{"formula": "monoclinic hafnium(IV) oxide", "sg": "P21/c", "case": "Sr-Nb pair (Sr_{Hf}–Nb_{Hf}), charge 0, spin 1/2, about C1 symmetry, nucleus: Hf with 7 O at 2.03 to 2.22 Å, 3.08 Å from the atom with the most spin", "xc": "PBEsol on HSE06 geometries", "remark": "this charge is never the stable one; the isotropic part lacks core polarization", "¹⁷⁷Hf isotropic hyperfine parameter a_iso [MHz]": -6.88, "¹⁷⁷Hf anisotropic hyperfine parameter b (A∥ = a + 2b) [MHz]": -0.28}